Computed values

Ge(100)-p(2×2) (clean, buckled dimers), surface Ge atom (bonded to 3 Ge, and to O of the adsorbate; 0.6 Å below the adsorbate-free surface's top heavy atom) beside intact adsorbed HCOOH, coverage 0.78 × 10¹⁴ cm⁻² / r²SCAN+rVV10 / smallest bond length d(Ge–Ge): 2.47 angstrom / longest Ge–Ge bond length: 2.57 angstrom / d(Ge–O_ads): 2.09 angstrom